First-principles data

According to PBE, gallium phosphide (GaP) (I4̄m2) (+1.2% biaxial strain in the (001) plane) has a unit-cell parameter a of 3.938 angstrom and a lattice parameter c of 5.448 angstrom.

According to PBE, the (110) facet of AlCoFe₂ (P4/mmm) (7.7 Å thick) (remark: doubtful: it includes the strain energy of another functional's geometry) has an E_surf of 2.15 J m⁻².

In experiments on Si3N4 (γ, spinel, Fd-3m), the band gap is 5.05 eV (direct). At the HSE06@PBE level, β-silicon nitride shows a theoretical minimum direct band gap of 6.033 eV.

According to PBE, ordered Si₀.₃₇₅Ge₀.₆₂₅ (P4̄3m) has a theoretical largest eigenvalue gap in the neighborhood of the Fermi level of 0.265 eV and a theoretical energy separation between the highest filled and lowest empty states of 0.265 eV.

At the PBEsol level, the (110) surface of rock-salt RbH (Fm-3m) (4.2 Å film) shows an E_surf of 0.24 J m⁻².

At the r²SCAN level, a neutral vacant Sn site in HfO₄Sn (P4̄2₁m) (48-atom simulation cell) shows a net μ_spin per cell of 3.937 Bohr magnetons and a maximum atom-resolved spin moment of 0.490 Bohr magnetons.

According to PBEsol, Ti-site Bi (site 2 of 2) in BST50 (BaSrTi₂O₆) (R3m) (1 of 8 replaced) has a unit-cell parameter a of 5.657 angstrom, a lattice parameter c of 13.90 angstrom, an average distance from the impurity site to the 6 nearest atoms of 2.143 angstrom and an atomic volume change ΔΩ/Ω_0 of 4.829 %.

Experimentally, MgO (Fm-3m) has an electron affinity of 1 eV. According to PW91, the (001) facet of rock-salt magnesium oxide (8.4 Å thick) has an electron affinity (EA) of 1.75 eV.

According to LDA, the (101̄0) facet of CoNi₂Si₆ (P3̄m1) (13.0 Å thick) (remark: doubtful: it includes the strain energy of another functional's geometry) has an E_surf of 1.96 J m⁻².

At the HSE06@PBE level, the (11-20) surface of GaAlSb2 (R3m) (8.6 Å film) shows an electron affinity (EA) of 3.79 eV.

At the WC level, S₈SnTiZr₂ (C2/m) shows a theoretical band gap E_g of 0.00 eV.

At the HSE06 level, the (112̄0) facet of ordered Ga₀.₅Al₀.₅As (R3m) (8.0 Å thick) shows an electron affinity (EA) of 3.86 eV.